r2SCAN+rVV10 with HSE06 band edges gives an orthorhombic Ni2Ge(101) contact on monoclinic La2Si2O7(001) (remark: this method failed a lab check: a barrier's change between two metals on one substrate) an electron barrier height of 3.03 eV and a hole barrier height of 3.92 eV.

r2SCAN with hybrid band edges predicts that a-Ca0.8Nb0.2O1.11N0.12/4H-SiC (remark: a learned potential made the glass; this method failed a lab check: barrier for electrons) has a CBM of the insulator relative to the semiconductor of -0.614 eV.